First-principles data

Q: What does PET-OMat-S (machine-learned potential) give for Bi substituting for Si (next to 5 Si, 1 Ta and 4 W) in TaW3Si8 (Fmmm) (1 in 16)?
A: The substitution energy is 3.87 eV.

Q: What does PET-OMat-S (machine-learned potential) give for a Mg-on-Zn substitution (site 2 of 3) in Cd2Zn3S5 (Cm) (1 in every 9 substituted)?
A: The substitution energy is -1.26 eV.

Q: What does PET-MAD-S 1.6 (machine-learned potential) give for In substituting for Nb in NbTa3O8 (P4/mmm) (1 in 4) (remark: doubtful: it relaxed to a cell whose proportions differ from the given one's by over 8%)?
A: The substitution energy is 1.18 eV.

Task: estimate the GGA-PBEsol result for a Pb-on-In substitution (site 1 of 2) in In2GaAlSb4 (P3m1) (at a (0001) biaxial strain of -2.4% (ordered structure's axes), site fraction 1/8).
Answer: substitution energy 0.97 eV

Task: estimate the PET-OMAD-S (machine-learned potential) result for a Hf-on-Na substitution in NaPd3O4 (Pm-3n) (1 in every 4 substituted).
Answer: substitution energy -6.00 eV

Task: estimate the r²SCAN result for a Te-on-Br substitution in B2 KBr (1 in every 16 substituted).
Answer: substitution energy 3.42 eV

Q: What does PET-OMat-S (machine-learned potential) give for a S-on-P substitution (next to 6 Mn and 3 Ni) in MnNiP (P-62m) (1 in every 9 substituted)?
A: The substitution energy is 1.00 eV.

Task: estimate the GGA-PBE result for a Zn-on-Ga substitution in Ga2Al3 (C2/m) (1 in every 16 substituted).
Answer: substitution energy 0.04 eV

Task: estimate the revPBE result for an As-on-O substitution (6-fold site) in BaSrTi2O6 (R3m) (1 in every 18 substituted) (remark: doubtful: it includes the strain energy of another functional's geometry).
Answer: substitution energy 7.42 eV

Q: What does PET-OMat-S (machine-learned potential) give for an In-on-Sn substitution in Au5Sn (R32) (1 in every 4 substituted)?
A: The substitution energy is -0.23 eV.

Q: What does PBE+D3 give for a Zn-on-Ag substitution in chalcopyrite AgGaTe2 (1 in every 8 substituted)?
A: The substitution energy is 0.14 eV.

Task: estimate the PET-OMat-S (machine-learned potential) result for a P-on-Sn substitution in SnSi3C4 (P-43m) (1 in every 4 substituted).
Answer: substitution energy -2.16 eV

Task: estimate the MACE-MPA-0 (machine-learned potential) result for a Pb-on-Al substitution in Ga3AlSb2As2 (P-4m2) (1 in every 4 substituted).
Answer: substitution energy 0.98 eV

Q: What does GGA-PBEsol give for an Ag-on-Ir substitution in IrRh2Sn (I4/mmm) (1 in every 8 substituted)?
A: The substitution energy is -0.51 eV.

Q: What does r²SCAN give for an Al-on-Si substitution in cubic SrSi2 (1 in every 16 substituted) (remark: doubtful)?
A: The substitution energy is 0.06 eV.

Q: What does GGA-PBEsol give for a Cd-on-Au substitution (site 1 of 3) in Au5CuSn6 (C2/m) (1 in every 15 substituted)?
A: The substitution energy is 0.59 eV.

Task: estimate the r²SCAN result for a Cl-on-C substitution in TiNbInC (P-6m2) (1 in every 8 substituted) (remark: doubtful: it includes the strain energy of another functional's geometry).
Answer: substitution energy 2.85 eV

Task: estimate the MACE-MPA-0+D3(BJ) (machine-learned potential) result for a Pb-on-Ga substitution (site 2 of 2) in In3Ga2AlP6 (Cm) (1 in every 6 substituted).
Answer: substitution energy 1.61 eV

Q: What does GGA-PBE give for a Ce-on-Si substitution (site 2 of 2) in α-Si3N4 (1 in every 12 substituted) (remark: doubtful)?
A: The substitution energy is 2.32 eV.

Task: estimate the MS2 result for a vanadium-on-Hf substitution in HfZr2CN2 (P3m1) (1 in every 4 substituted) (remark: doubtful: it includes the strain energy of another functional's geometry).
Answer: substitution energy 2.07 eV

Task: estimate the r²SCAN result for In substituting for Sn in AgCu2Sn (P-6m2) (1 in 8).
Answer: substitution energy -0.11 eV

Task: estimate the GGA-PBEsol result for a Hg-on-Cu substitution in CaCuP (P6_3/mmc) (1 in every 8 substituted).
Answer: substitution energy 1.33 eV

Q: What does GGA-PBE give for Sb substituting for Se in KNaSe (F-43m) (1 in 8) (remark: doubtful: it includes the strain energy of another functional's geometry)?
A: The substitution energy is 2.89 eV.

Task: estimate the rVV10 result for a P-on-O substitution (site 2 of 3) in MoO3-II (1 in every 24 substituted).
Answer: substitution energy 4.73 eV